At the r²SCAN level, V4NiGeC2 (#187) shows a width of hyperbolic range of 0.00 eV and a mean interband ε2 from 800 to 2500 nm of 49.

According to r²SCAN, CaPd6Bi4 (#187) has a width of hyperbolic range of 0.00 eV and a mean interband ε2 from 800 to 2500 nm of 44.

At the r²SCAN level, Zr2Nb (#12) shows a width of hyperbolic range of 0.00 eV and a mean interband ε2 from 800 to 2500 nm of 60.

At the r²SCAN level, IrIn5 (#51) shows a width of hyperbolic range of 0.00 eV and a mean interband ε2 from 800 to 2500 nm of 44.

According to r²SCAN, Sc6RhZn5 (#65) has a width of hyperbolic range of 0.00 eV and a mean interband ε2 from 800 to 2500 nm of 23.

According to r²SCAN, CaAgIn6 (Cmmm) has a width of hyperbolic range of 0.00 eV and a mean interband ε2 from 800 to 2500 nm of 73.

At the r²SCAN level, YCuGa2Al (#119) shows a width of hyperbolic range of 0.07 eV and a mean interband ε2 from 800 to 2500 nm of 32.

At the r²SCAN level, AuZn15 (#187) shows a width of hyperbolic range of 0.00 eV and a mean interband ε2 from 800 to 2500 nm of 46.

At the r²SCAN level, La2Pd4AgGa3 (#115) shows a width of hyperbolic range of 0.00 eV and a mean interband ε2 from 800 to 2500 nm of 37.

According to r²SCAN, Mg6Rh5Ag (#65) has a width of hyperbolic range of 0.00 eV and a mean interband ε2 from 800 to 2500 nm of 27.

At the r²SCAN level, IrCu2Zn (#123) shows a width of hyperbolic range of 0.00 eV and a mean interband ε2 from 800 to 2500 nm of 26.

At the r²SCAN+rVV10 level, La4ON2 (#166) shows a width of hyperbolic range of 0.00 eV and a mean interband ε2 from 800 to 2500 nm of 27.